C24H20ClNO2Te2 (space group P-1, triclinic); M08-SO; calculated min. direct gap 3.311 eV